Fm-3m CoSi2(111) on Cmc21 Si2N2O(010) by r2SCAN+rVV10 (remark: this method failed a lab check: work of separation) -> work per unit area to separate the interface into two free surfaces 2.04 J m-2